- LiSbSe2 (P21/m), (010) surface, 11.5 Å film: PET-OMat-S+D3(BJ) (machine-learned potential) (remark: doubtful) surface energy 0.38 J m⁻²
- Mo2SSe3 (P3m1), Bi substituting for Mo (next to 6 Se), 1 in 8: PBE0 (remark: doubtful: the moment doesn't fit the electron count, so bands are partly filled on this k-mesh) net spin magnetisation per cell 0.500 Bohr magnetons, maximum atom-resolved spin moment 0.132 Bohr magnetons
- triclinic ordered Sn0.25Si0.75 (No. 1): LDA near-Fermi-level density of states (DOS, window half-width ≈ 0.4 eV) 0.131 states/eV per atom
- InP (indium phosphide), (110) slab, t ≈ 8 Å, outermost P atoms replaced with Bi: HSE (remark: doubtful: the step to a band edge, which was taken from another method's bands, may not hold here) E_vac − E_VBM 3.85 eV
- 4H-zinc sulfide (No. 186), substitutional Bi impurity at the Zn site (Bi_Zn) (site 1 of 2), 1/16 substitution: GGA-PBEsol lattice parameter along the a axis 3.810 Å, unit-cell edge length c 12.70 Å, average bond length at the dopant site (4 nearest neighbors) 2.711 Å, ΔV/V (per-atom volumes) 3.732 %
- orthorhombic I1 Sb1 Te2 (No. 51): r²SCAN (remark: doubtful) near-Fermi-level density of states (DOS, window half-width ≈ 0.4 eV) 0.295 states/eV per atom
- Ti5Al2C3 (R-3m), neutral Al-on-Ti antisite (site 3 of 3), 40-atom cell, from the pure elements: r²SCAN (remark: doubtful: it includes the strain energy of another functional's geometry) E_form 1.75 eV
- orthorhombic ordered In0.75Ga0.25Sb0.5P0.5 (No. 38): GGA-PBEsol average distance d_avg from P to the 4 nearest atoms 2.555 Å